Computed values

Q: What does PBE0-D3(BJ)//ωB97X-D3(BJ) give for the gas-phase ion-pair formation e⁻ + SbMe2(OSiMe3) → SbMe(OSiMe3)⁺ + CH3⁻ + e⁻ (remark: not checked against measurements)?
A: The 0 K thermochemical limit for the reaction is 9.60 eV.

Task: estimate the r²SCAN result for a defect pair of an aluminum dopant on a zirconium site and a carbon dopant on an oxygen site in monoclinic zirconium oxide (No. 14) (charge +2, at a 3-fold site of O, C1 symmetry).
Answer: average distance between the defect C atom and 2 neighboring O atoms 1.365 Å, average distance between the defect Al atom and 3 neighboring O atoms 1.864 Å and total spin magnetic moment 1 μ_B

Task: estimate the LAK on r2SCAN geometries result for a Ga atom (neighbours O at 1.85, 1.88 and 1.90 Å; H at 2.07 Å; nearest metal Ga at 2.92 Å; 1.83 Å from the defect) with the most spin in its sphere at an O vacancy holding one H (charge 0; as H on metal; the missing O was bonded to 2 Ga and 1 Zn; nearest metals Ga at 1.8 Å, Ga at 1.9 Å, Zn at 2.1 Å, Zn at 3.5 Å and In at 3.7 Å) in amorphous In-Ga-Zn oxide (In:Ga:Zn = 1:4:1) (remark: a learned potential made the glass; it may ionize in a larger cell; this form is never the stable one in HSE06).
Answer: integrated s spin density within the atom's PAW sphere 0.146 electrons, p-orbital spin population in the atom's PAW sphere 0.103 electrons and d-projected spin population within the atomic PAW sphere 0.000 electrons

Task: estimate the HSE06 on r2SCAN geometries result for the metal atom (of those within 4 Å) whose 1s level changes most at interstitial H (charge +1) in amorphous InGaO_x (In/Ga = 2/1) (remark: such values missed their lab check; a learned potential made the glass; some sites include a lasting rearrangement of the glass).
Answer: average magnitude of ⁷¹Ga C_Q in GaO_6 environments (3 sites) 24.9 MHz

Q: What does rev-vdW-DF2 give for CH$_3$O-precovered (8.6 nm⁻²), Al-terminated Al$_3$Ta(110) with adsorbed Al(C$_2$H$_5$)$_3$ (1.4 nm² cell) (remark: the layer has a lower arrangement that the search missed)?
A: The d_Al–C of the adsorbed species is 1.98 Å and the d_C–C of the adsorbed species is 1.54 Å.

Q: What does r2SCAN molecular dynamics give for one impact of a neutral 25 eV Ar atom on H-saturated Si(111) (one H per top Si) after 7.8 nm⁻² of exchange, Cl replacing H (incident along the normal, on a line that passes 1.72 Å from Cl 2.1 Å above the top and 1.72 Å from Si at the top, slab at 0 K, depths below the host's highest atom, negative above it) (remark: one trajectory, not a mean)?
A: The E$_{kin}$ of the projectile at 32.9 fs is 15.65 eV, the E$_{kin}$ of the projectile at 40.5 fs is 14.97 eV, the E$_{kin}$ of the projectile at 79.9 fs is 6.01 eV, the E$_{kin}$ of the projectile at 196.3 fs is 0.18 eV, the E$_{kin}$ of the projectile at 361.3 fs is 0.02 eV and the E$_{kin}$ of the projectile at 529.3 fs is 0.03 eV.

Q: What does r2SCAN+rVV10 give for the band of the antisymmetric C-H stretch of CH3 bonded to N (4 modes per cell) at the reacting site after the step SiMe3* → SiMe2* + Me* (earlier: SiMe3(NMe2) dissociates at its bond to NMe2) on bare Al(111) (1.1 nm² cell) (remark: not checked against measurements; the product may have lower forms)?
A: The IR intensity per cell with the field normal to the surface is 16 km/mol.

Task: estimate the RPBE on r2SCAN+rVV10 geometries result for a Pca2_1 Hf$_{0.5}$Zr$_{0.5}$O$_2$(001) ferroelectric capacitor with RuAl(110) top and bottom electrodes in short circuit (8 cation planes thick, ordered alloy, CsCl-type RuAl strained to fit the film, abrupt single-domain model, polarization counted from cubic fluorite, with 1/2 O added and 1/2 H added for each outermost cation at its top interface, polarized toward the top interface) (remark: not checked against measurements).
Answer: n-type Schottky barrier shift at the top interface with respect to the stoichiometric case 0.18 eV